Calculated properties

rev-vdW-DF2 run on amorphous SiO2 with 4.1 OH per nm², band of the bend of OH bonded to Mo and Si (one mode per cell) at the reacting site before the step O-H* + O-MoOCl3* → (O)2MoOCl2* + HCl (earlier: MoOCl4 binds at O-H and loses Cl as HCl), 1.5 nm² cell (remark: not checked against measurements; one small patch, and a learned potential made the glass) finished: IR band intensity per simulation cell (electric field along the surface normal) = 30 km/mol